PBEsol run on α-quartz silica (space group P3₂21, #154), uniaxially strained by +1% along [0001] (remark: doubtful) finished: reciprocal of the direction-averaged inverse hole effective mass = 3.680 m0
PBEsol run on chalcopyrite cadmium silicon phosphide finished: reciprocal of the direction-averaged inverse hole effective mass = 0.258 m0 [measured: hole mass = 0.7 m_e (chalcopyrite)]
PBEsol run on In5Sc3N8 (space group P222) finished: average electron effective mass = 0.24 m0
PBE+D3(BJ) run on AgSbF₂Br₂ (space group Pmn2₁, #31) finished: atomic volume = 21.7 Å^3/atom
PBE run on AsTaO4 (space group Cmmm), started as P-1 finished: atomic volume = 12.4 Å^3/atom
PET-MAD-S 1.6 (machine-learned potential) run on Pb₂SSe (space group R3̄m, #166), uniaxially strained by -0.5% along [11̄00] finished: lowest optical-branch frequency at the BZ center (negative for an imaginary mode) = 45.83 1/cm
PBEsol run on GeSi2 (space group Imm2), +1.6% biaxial strain in the (001) plane finished: unit-cell parameter a = 3.959 Å, unit cell dimension b = 11.86 Å, c-axis length = 5.428 Å, density ρ = 3.357 g/cm^3, average nearest-neighbor distance ⟨dNN⟩ = 2.382 Å, shortest Si–neighbor distance in the first coordination shell = 2.365 Å
HSE06 run on CsPbI₃ (cesium lead iodide) (space group Pm3̄m, #221), P = 2 GPa finished: calculated VBM–CBM gap = 1.02 eV